At the transition-state theory on ωB97M-V//r2SCAN+rVV10 level, the reaction O-H* + Ta(NMe2)5 → O-Ta(NMe2)4* + HNMe2 (Ta(NMe2)5 = pentakis(dimethylamido)tantalum) on amorphous HfO₂ surface with an OH density of 6.7 nm⁻² (A = 1.19 nm², P = 10 Pa) (remark: r2SCAN+rVV10 missed its lab check on sticking probabilities; a lower, reacted state exists; an upper limit; no saddle was found; one patch of a glass that a learned potential made) shows a log10 of the site-normalized net reaction rate in s⁻¹ at 150 °C, with competing channels neglected of 4.1, a log10 of the site-normalized net reaction rate in s⁻¹ at 250 °C, with competing channels neglected of 4.1, a log10 of the site-normalized net reaction rate in s⁻¹ at 350 °C, with competing channels neglected of 4.0 and a log10 of the site-normalized net reaction rate in s⁻¹ at 450 °C, with competing channels neglected of 4.0.
At the r2SCAN+rVV10 level, vacancy-compensated Y-doped Hf₀.₅Zr₀.₅O₂ (monoclinic, P21/c) with 6.25% Y on cation sites and 1.56% vacancies on O sites (in-plane lattice fixed to the polar phase's (001) plane at +1% biaxial strain, most stable orientation of this phase, one Hf₁₅Zr₁₅Y₂O₆₃ special quasirandom structure) (remark: not checked against measurements) shows a shortest axis of the pseudocubic unit cell of 5.105 Å, an intermediate edge length of the pseudocubic cell of 5.256 Å and a longest pseudocubic lattice constant of 5.315 Å.
At the transition-state theory with Eckart tunneling on CCSD(T)//ωB97X-D3(BJ) level, the silylation channel of the gas-phase SiF₄ + Si₂H₆ reaction leading to SiH₃SiF₃ + SiH₃F (remark: not checked against measurements) shows a log10(k∞/cm³ molecule⁻¹ s⁻¹) at 100 °C of -50.6, a log10(k∞/cm³ molecule⁻¹ s⁻¹) at 200 °C of -42.8, a log10(k∞/cm³ molecule⁻¹ s⁻¹) at 300 °C of -37.7 and a log10(k∞/cm³ molecule⁻¹ s⁻¹) at 400 °C of -34.1.
At the r2SCAN+rVV10 level, one H2O molecule on free-standing pristine monolayer InSe (in its physisorption well) shows a longest O-H bond length in the molecule of 0.966 Å, a maximum atomic displacement in the sheet of 0.06 Å and a total magnetic moment of 0.00 μ_B.
According to ωB97X-D3(BJ), the pre-reactive complex for gas-phase ligand exchange between MoO₂I₂ and Al(CH₃)₂Cl to form MoO₂ClI and Al(CH₃)₂I (multiplicity = 1) has an Al–I separation for the bond created by the reaction of 4.47 Å and an aluminum-iodine bond order from Mayer analysis for the bond that the reaction forms of 0.00.
At the ωB97M-V//r2SCAN+rVV10 level, NH2 adsorbed on bare α-quartz SiO2(0001), closed by siloxane bridges (coverage 0.70 per nm², intact) (remark: not checked against measurements) shows an Ead (negative values indicate attraction to the surface) of -0.16 eV.
According to GGA-PBEsol, Au_Sn in rutile tin dioxide (space group P4₂/mnm) (q = +1) has an on-site IFC of Au (softest axis) of 36.6 eV/Å², an on-site IFC of Au (intermediate axis) of 39.3 eV/Å² and a largest eigenvalue of the on-site force-constant matrix of Au of 50.9 eV/Å².
According to ωB97M-V//ωB97X-D3(BJ), the gas-phase ion-pair formation e⁻ + AuCl(PMe3) → Au(PMe3)⁺ + Cl⁻ + e⁻ (remark: not checked against measurements) has a thermochemical threshold Eth(0 K) of 6.66 eV.
At the r2SCAN + transition-state theory with r2SCAN vibrations level, V_Ti in Al₂Ti (space group Cmmm) (a < b setting) (remark: this method missed its lab check on diffusion in compounds; uses lower magnetic states in which it wasn't relaxed) shows a log10 of the defect diffusion coefficient along the b axis in cm²/s at 300 °C of -22.7.
At the ωB97M-V//r2SCAN+rVV10 level, the reaction GaCl3(g) + H* → GaCl2* + HCl(g) (exchange with a surface group; the two bonds swap partners) at a surface Ge atom next to Si on H-covered Si(001)-2×1 (2.36 nm² cell) (remark: not checked against measurements) shows an activation barrier from the adsorbed state of 1.34 eV, a transition-state energy relative to the separated reactants of 0.64 eV, a reverse barrier height with respect to the products in their adsorbed state of 0.99 eV and an effective energy barrier including the desorption step (largest climb from any state to any later state) of 1.34 eV.
According to a collision-limit estimate on ωB97M(2)//PBE0-D3(BJ), the gas-phase reaction BMe2(OPh) → BMe2 + OPh (remark: not checked against measurements) has a log10(k∞,max/s⁻¹) at 200 °C of -35.7, a log10(k∞,max/s⁻¹) at 300 °C of -26.0 and a log10(k∞,max/s⁻¹) at 400 °C of -19.2.
According to LAK on r2SCAN geometries, a Zn atom (neighbours O at 1.91, 2.00, 2.06, 2.16 and 2.34 Å; nearest metal Ga at 2.81 Å; 6.13 Å from the defect) at an O vacancy holding one H (charge 0; as H on metal; the missing O was bonded to 3 Ga; nearest metals Ga at 1.8 Å, Ga at 1.9 Å, Ga at 2.3 Å, Ga at 2.9 Å and Ga at 3.3 Å) in amorphous Ga-Zn oxide (Ga:Zn = 5:1) (remark: not checked against measurements; a learned potential made the glass; the isotropic part lacks core polarization; this form is never the stable one in HSE06) has a zinc-67 isotropic hyperfine constant of 33.9 MHz, a principal ⁶⁷Zn hyperfine coupling constant of smallest magnitude of 32.6 MHz, an intermediate-magnitude principal value of the ⁶⁷Zn hyperfine tensor of 33.4 MHz and a ⁶⁷Zn hyperfine tensor eigenvalue of greatest magnitude of 35.8 MHz.
According to r2SCAN+rVV10, Ce-substituted Pca2₁ Hf₀.₅Zr₀.₅O₂, 6.25% of cation sites (film orientation (001), biaxial strain -2%, one Hf₁₅Zr₁₅Ce₂O₆₄ SQS, switching path: uniform, polar ↔ spacer layer swap) has a mean anion displacement relative to the cations of 0.586 Å and an effective anion charge averaged over the switching path of -2.02 e.
At the r2SCAN-D4//ωB97X-D3(BJ) level, the gas-phase dissociative ionization e⁻ + Pt(MeCp)Me3 → Pt(MeCp)Me2 + CH3⁺ + 2 e⁻ (remark: not checked against measurements) shows a thermochemical threshold Eth(0 K) of 12.20 eV.
According to HSE06 hybrid DFT, Se-site Fe in free-standing 2H-MoSe₂ single layer (remark: such sites, shapes and spins missed their lab check) has a nearest-neighbor Fe–Mo distance in charge state -1 of 2.61 Å and a Bader charge on Fe (q = -1) of 0.43 e.
According to rev-vdW-DF2, the reaction RuCl2(CO)3* + Si* → RuCl(CO)3* + SiCl* on Ru/Si-terminated CsCl-type RuSi(110) (remark: this method missed its lab check) has an activation energy Ea (reference: reactants adsorbed separately) of 0.40 eV.
At the ωB97X-D3(BJ) level, the gas-phase reaction HfI4 + SiH(OSiH3)3 → Hf(Si(OSiH3)3)I3 + HI (second reactant: a molecular model of a hydride; surface modeled: silica) (remark: the new group bends back onto the metal, which a surface may not allow) shows a ΔSr(T = 298 K, P = 1 bar) of -30.6 J/(mol K) and a ΣZPE(products) − ΣZPE(reactants) of -8.2 kJ mol⁻¹.
According to PBE0-D3(BJ)//ωB97X-D3(BJ), the gas-phase dissociative electron attachment e⁻ + Mo(NtBu)Me2 → MoMe2⁻ + NtBu (remark: not checked against measurements; a ground state's spin is unsure) has a thermochemical threshold Eth(0 K) of 3.85 eV.
According to r2SCAN meta-GGA, Nᵢ in titanium (Ti) (space group P6₃/mmc) (at 1 bar N₂, assuming no compound formation) (remark: this method missed its lab check on heats of solution; beyond the dilute limit, so only a formal value) has a log10 of the nitrogen solubility (atoms per host atom) at 100 °C of 52.6, a log10 of the nitrogen solubility (atoms per host atom) at 400 °C of 27.1 and a log10 of the nitrogen solubility (atoms per host atom) at 800 °C of 15.4.
According to r2SCAN + T-matrix and Boltzmann transport, Mo_In in indium phosphide (InP) (1 × 10^20 defects per cm^3, each with charge +1 and 2 unpaired electrons, no phonon scattering by free carriers) (remark: this method missed its lab check on dopants that give free carriers; the defect's scattering is probably a little low; leaves out scattering by the defect's spin or reorientation) has a LTC at 300 K with the defect modelled solely by changes in interatomic force constants of 38.2 W m-1 K-1.
At the r2SCAN meta-GGA level, RuAl (space group Pm-3m) (in shear on (123) along [11-1], other stresses relaxed) (remark: run without spin, though a magnetic state lies lower at the highest stress) shows a strain normal to the shear plane at 1.4% shear strain of -0.1 %, a strain normal to the shear plane at 3.5% shear strain of -0.2 %, a strain normal to the shear plane at 7% shear strain of -0.1 %, a strain normal to the shear plane at 10.5% shear strain of 0.2 %, a strain normal to the shear plane at 14% shear strain of 0.8 % and a strain normal to the shear plane at 17.5% shear strain of 1.7 %.
According to r2SCAN-D4//ωB97X-D3(BJ), the gas-phase ion-pair formation e⁻ + Cu(acac)2 → Cu(acac)⁺ + acac⁻ + e⁻ (acac: acetylacetonato) (remark: not checked against measurements) has a thermochemical threshold Eth(0 K) of 8.01 eV.
According to one-shot HSE06 on r2SCAN+rVV10 orbitals and geometries, a free-standing (111) film of 5 cation layers cut from monoclinic (P21/c) ZrO2 (with 1 NH3 taken up on each face per 49 Å² cell) (remark: not checked against measurements; sensitive to the arrangement of H; the k-mesh can miss a band edge) has an EA (bulk band edge, mean of both faces) of 1.48 eV.
At the r2SCAN on r2SCAN+rVV10 geometries level, a free-standing (001) film of 6 cation layers cut from polar orthorhombic (Pca21) HfO2 (polar axis c, 1×2 cell, with 2 × (OH⁻ added on the positive face and H⁺ added on the negative face), doped with 1 Ti for Hf per 52 Å² cell, dopants in the outermost cation layer at the polarization's positive face) (remark: the same calculation in r2SCAN+rVV10 missed its lab check) shows a Ti segregation energy relative to the film centre (negative if favourable) of -0.971 eV per Ti.
According to r2SCAN+rVV10, layered hexagonal (held flat) Al0.75Sc0.25N with Ga on 16.7% of the cation sites (clamped to the wurtzite phase's (0001) plane at +3% biaxial strain, one quasi-random Al28Sc12Ga8N48 cell) has a Q_Bader(Al), mean of 2.51 e, a Q_Bader(Ga), mean of 1.71 e, a Q_Bader(Sc), mean of 1.87 e and a Q_Bader(N), mean of -2.22 e.
At the r2SCAN meta-GGA level, an In atom (bonded to 6 O; 3.77 Å from the defect) at an O vacancy (charge +2; the missing O was bonded to 2 In and 1 Ga; nearest metals Ga at 2.4 Å, In at 2.5 Å, In at 2.5 Å, Ga at 3.0 Å and Zn at 3.1 Å) in a-InGaZnO₄ (remark: such values missed their lab check, which had only other elements; a learned potential made the glass) shows a ¹¹⁵In quadrupole coupling C_Q (eQV_zz/h) of -199 MHz and an electric field gradient asymmetry parameter of 0.89.
According to scalar-relativistic PBE0, a single gas-phase pair of neutral Cr and Pt atoms (pair energy minus the sum of the isolated-atom energies, lowest state found) (remark: not checked against measurements) has a potential energy of interaction with the atoms 0.3 Å apart of 10335.5 eV, a potential energy of interaction with the atoms 0.35 Å apart of 6877.8 eV, a potential energy of interaction with the atoms 0.4 Å apart of 4677.0 eV, a potential energy of interaction with the atoms 0.45 Å apart of 3276.2 eV, a potential energy of interaction with the atoms 0.5 Å apart of 2361.3 eV and a potential energy of interaction with the atoms 0.6 Å apart of 1292.1 eV.
At the r2SCAN+rVV10 level, As_Te in trigonal tellurium shows a Bader charge on As for defect charge state q = -1 of -0.05 e.
At the PBE0-D3(BJ) level, the gas-phase reaction W(CO)5(NH3) → W(CO)4(NH3) + CO (remark: this method missed its lab check) shows a bond dissociation enthalpy, ΔH_298 of 186.2 kJ mol⁻¹ and a reaction entropy change at 298 K, 1 bar of 179 J/(mol K).
At the PBE0-D3(BJ) on r2SCAN+rVV10 geometries level, the reaction Al-N + HBr → Al-Br + H-N of one molecule with one Al-N bond in amorphous AlN (mean over 3 typical bonds) (remark: the same calculation in r2SCAN+rVV10 missed its lab check on reaction energies; a learned potential made the glass; the search is unsure in glasses with a metal; at some sites the attacked bond doesn't fully break; at some sites it includes a lasting rearrangement of the glass) shows an energy of the product minus that of the free molecule plus the empty glass of 2.82 eV.
According to PBEsol on r2SCAN+rVV10 geometries, Zr-doped rutile TiO₂ (1 Zr replacing Ti in 8 formula units) ((110) thin film strained to match RuO₂ in plane, space group P1, a ≤ b in the ideal rutile setting) (remark: not checked against measurements; functionals give different space groups; for one orientation of the dopants) has an average Born effective charge of Ti along the a axis of 6.33 e, an average Ti Born charge Z* parallel to b of 6.32 e, a mean cc component of the Born effective charge tensor of Ti of 7.30 e, an average Born effective charge of Zr along the a axis of 6.03 e, an average Zr Born charge Z* parallel to b of 6.04 e and a mean cc component of the Born effective charge tensor of Zr of 6.88 e.
At the r2SCAN + T-matrix and Boltzmann transport level, Cl on C's site in C (space group Fd-3m) (charge +2, 1 unpaired electron, no free-carrier scattering, 1e20 defects/cm³) (remark: this method missed its lab check on dopants that give free carriers; leaves out scattering by the defect's spin or reorientation) shows an average phonon-defect scattering rate at 4 THz of 1.3 ns⁻¹, an average phonon-defect scattering rate at 6 THz of 15 ns⁻¹, an average phonon-defect scattering rate at 8 THz of 280 ns⁻¹, an average phonon-defect scattering rate at 12 THz of 200 ns⁻¹, an average phonon-defect scattering rate at 16 THz of 140 ns⁻¹ and an average phonon-defect scattering rate at 24 THz of 140 ns⁻¹.